1. SnS [P63/mmc]: HSE12s computed band gap 0.00 eV [measured: SnS (herzenbergite, Pnma): band gap 1.1 eV (indirect)]
2. Ba3NbFe2S9 [P-3m1], at 2 GPa: PBEsol+DMFT computed band gap 0.00 eV
3. BaRhO6Br [P312]: DFT (r2SCAN) computed band gap 0.88 eV
4. CoRu$_{3}$Hf$_{4}$ [Pmmm], +1% biaxial strain in the (001) plane, other dimensions held: DFT (LDA) computed band gap 0.00 eV